Computed values

DFT (r2SCAN) predicts that ordered CaZr₀.₅Ti₀.₅SiO₅ (P1̄) has a formation energy from the elements of -3.38 eV/atom.

DFT (r2SCAN) gives NiFeS₄ (P2₁/c) a volumetric mass density of 4.74 g/cc, a ΔE vs. competing phases of 14 meV/atom and an E_coh of 3.98 eV/atom.

DFT (r2SCAN) gives CaGeN(010) (C2/m) (another termination) a surface energy γ of 1.07 J m-2.

r²SCAN+rVV10 gives Ga₂SiSe (I4̄2d) a bulk modulus K of 66 GPa.